DFT results

RPBE gives fluorite-type AuIn2 (111) a RPBE activation energy for H2 dissociation from the gas phase of 1.48 eV, a RPBE transition-state energy for H2 dissociation of 1.48 eV and a RPBE dissociative adsorption energy of H2 (adjacent fragments) of 1.08 eV.